Simulation summary

Q: What does r2SCAN+rVV10 give for Ba$_{2}$IBrF$_{2}$ (P4mm)?
A: The conduction-band effective mass is 0.49 m_e.

Task: estimate the r2SCAN+rVV10 result for Rb$_{5}$NaAs$_{2}$ (P6$_{3}$/mmc).
Answer: conduction-band effective mass 0.16 m_e

Task: estimate the DFT-r2SCAN result for LiHfRhSn (F-43m).
Answer: conduction-band effective mass 1.90 m_e

Task: estimate the r2SCAN+rVV10 result for NaCaBr$_{3}$ (R$\bar{3}$).
Answer: conduction-band effective mass 0.35 m_e

Task: estimate the r2SCAN+rVV10 result for Fr$_{2}$YInI$_{6}$ (Fm$\bar{3}$m).
Answer: conduction-band effective mass 0.96 m_e

Task: estimate the r2SCAN+rVV10 result for Rb$_{3}$NaTh$_{3}$S$_{8}$ (R$\bar{3}$m).
Answer: conduction-band effective mass 1.30 m_e

Q: What does DFT-r2SCAN give for olivine-type Mg$_{2}$SiS$_{4}$ (Pnma)?
A: The conduction-band effective mass is 0.47 m_e.

Q: What does r2SCAN+U give for MgMn6O12 (Cc)?
A: The conduction-band effective mass is 10.00 m_e.

Task: estimate the r2SCAN+rVV10 result for C$_{10}$H$_{12}$S$_{4}$ (P$\bar{1}$).
Answer: conduction-band effective mass 3.50 m_e

Task: estimate the r2SCAN+rVV10 result for CsAuP2S7 (C2/c).
Answer: conduction-band effective mass 2.90 m_e

Q: What does r2SCAN+U give for BaV$_{2}$F$_{6}$ (P$\bar{3}$1m)?
A: The conduction-band effective mass is 0.57 m_e.

Q: What does DFT-r2SCAN give for LaHoPdSe$_{3}$ (P2$_{1}$/m)?
A: The conduction-band effective mass is 0.43 m_e.

Q: What does r2SCAN+rVV10 give for C$_{17}$H$_{14}$FeO$_{3}$ (P$\bar{1}$)?
A: The conduction-band effective mass is 15.00 m_e.

Task: estimate the r2SCAN+U result for Fe$_{5}$Nb(PO$_{4}$)$_{6}$ (P1).
Answer: conduction-band effective mass 21.00 m_e

Task: estimate the DFT-r2SCAN result for NaMgHSe (R-3m).
Answer: conduction-band effective mass 0.55 m_e

Task: estimate the r2SCAN+rVV10 result for Na$_{3}$Np$_{2}$PuSe$_{6}$ (C2/m).
Answer: conduction-band effective mass 4.40 m_e

Q: What does DFT-r2SCAN give for KBa$_{3}$NbO$_{6}$ (R$\bar{3}$c)?
A: The conduction-band effective mass is 1.50 m_e.

Task: estimate the DFT-r2SCAN result for Zn$_{4}$MnS$_{5}$ (P3m1).
Answer: conduction-band effective mass 3.10 m_e

Q: What does r2SCAN+rVV10 give for Rb2PuI2Cl4 (C2/m)?
A: The conduction-band effective mass is 20.00 m_e.

Q: What does r2SCAN+rVV10 give for Ag2PoI4 (I4/m)?
A: The conduction-band effective mass is 0.84 m_e.

Q: What does DFT-r2SCAN give for NaBa$_{4}$B$_{10}$O$_{18}$ClF$_{2}$ (P2$_{1}$/c)?
A: The conduction-band effective mass is 0.84 m_e.

Task: estimate the r2SCAN+rVV10 result for Cs$_{3}$Pb$_{2}$Br$_{3}$Cl$_{4}$ (Immm).
Answer: conduction-band effective mass 0.28 m_e

Q: What does DFT-r2SCAN give for BaCdZn$_{2}$F$_{8}$ (P$\bar{1}$)?
A: The conduction-band effective mass is 0.57 m_e.

Task: estimate the r2SCAN+U result for BaMn(PO$_{4}$)F$_{2}$ (P2$_{1}$/c).
Answer: conduction-band effective mass 24.00 m_e

Task: estimate the r2SCAN+U result for NiScAlO4 (Imma).
Answer: conduction-band effective mass 1.70 m_e

Q: What does r2SCAN+rVV10 give for K$_{2}$TlInSe$_{4}$ (I$\bar{4}$)?
A: The conduction-band effective mass is 0.34 m_e.

Q: What does DFT-r2SCAN give for Sr2YNpO6 (P21/c)?
A: The conduction-band effective mass is 36.00 m_e.

Q: What does r2SCAN+rVV10 give for C$_{7}$H$_{9}$ClN$_{4}$O (P$\bar{1}$)?
A: The conduction-band effective mass is 8.80 m_e.

Q: What does DFT-r2SCAN give for CaSc$_{2}$ZrO$_{6}$ (R3)?
A: The conduction-band effective mass is 4.60 m_e.

Q: What does DFT-r2SCAN give for PrSc$_{3}$S$_{6}$ (P2$_{1}$/m)?
A: The conduction-band effective mass is 0.79 m_e.

Task: estimate the DFT-r2SCAN result for RhPSe (P213).
Answer: conduction-band effective mass 1.30 m_e

Task: estimate the r2SCAN+rVV10 result for HgSnSe (R3m).
Answer: conduction-band effective mass 0.49 m_e